DFT results

Q: What does DFT-r2SCAN give for TiBe3 (space group P63/mmc)?
A: The computed band gap is 0.00 eV.

Task: estimate the DFT-HSE06 result for ZnBePN3 (space group #9).
Answer: computed band gap 5.71 eV

Q: What does DFT-HSE06 give for α-PbO?
A: The computed band gap is 1.96 eV.
In the lab, it shows a band gap of 1.9 eV (tetragonal, indirect).

Task: estimate the DFT-HSE06 result for GeSi (space group P21).
Answer: computed band gap 1.00 eV
Experiment gives Si0.5Ge0.5 (alloy, amorphous) an optical gap of 1.43 eV (film, hydrogenated a-Si,Ge:H, about 50 at.% Ge, magnetron sputtered, Tauc plot).

Task: estimate the DFT-HSE06 result for LiSr4CuSe2F6 (space group P-4m2).
Answer: computed band gap 3.26 eV

Q: What does DFT-r2SCAN give for NaNi2Ge2 (space group #139)?
A: The computed band gap is 0.00 eV.

Q: What does DFT-HSE06 give for Hf2ZrO6 (space group Pca21)?
A: The computed band gap is 5.71 eV.

Task: estimate the DFT-HSE06 result for Zn8(NH2)3(OH)2F11 (space group #1).
Answer: computed band gap 4.96 eV

Q: What does DFT-HSE06 give for Mg5Zn4O9 (space group #12)?
A: The computed band gap is 4.63 eV.

Q: What does HSE06+D3 give for SiAsSe (space group #52)?
A: The computed band gap is 2.61 eV.

Task: estimate the DFT-HSE06 result for As6S5 (space group #1).
Answer: computed band gap 1.90 eV

Task: estimate the DFT-HSE06 result for NaGeSi2As3 (space group #176).
Answer: computed band gap 1.68 eV

Q: What does DFT-HSE06 give for Zn16PdHf15O48 (space group #146)?
A: The computed band gap is 3.79 eV.

Task: estimate the DFT-HSE06 result for BiAlF6 (space group #148).
Answer: computed band gap 6.92 eV

Q: What does HSE06+D3 give for KW2O4F5 (space group #121)?
A: The computed band gap is 5.18 eV.

Q: What does DFT-HSE06 give for KSr2Cr4P4 (space group #12)?
A: The computed band gap is 0.00 eV.